{"formula": "Cl-doped Σ13 (510)[001] symmetric tilt GB in fcc Cu", "case": "segregant areal density 1.02 nm^-2", "xc": "DFT-PBEsol", "remark": "the same calculation in r2SCAN missed its lab check", "solute segregation energy from its most stable site in bulk Cu to the most favourable segregation site (negative for exothermic segregation) [eV]": -1.22}